Simulation summary

O vacancy in TiN(001)/m-HfO2(010)/TiN(001), at interface 1, 2.0 Å away from the last atomic plane of the electrode, bonded to 3×Hf and 1×Ti, 9.4×10¹³ cm⁻² by LAK (remark: one site in one model; only its sign was checked against measurements) => change in the barrier to electrons at the gate electrode (positive when the effective work function goes up) -0.07 eV
magnesium on zirconium's site in a stack of monoclinic ZrO2(010) sandwiched between TiN(001) electrodes with 5.5 more oxygen atoms per nm², site in the monoclinic-phase ZrO2 film with 7 O bonds, 3.2 Å from the electrode's outermost plane at interface 1, 9.2×10¹³ cm⁻² by DFT-r2SCAN (remark: one site in one model; only its sign was checked against measurements) => change in the barrier to electrons at the gate electrode (positive when the effective work function goes up) 0.20 eV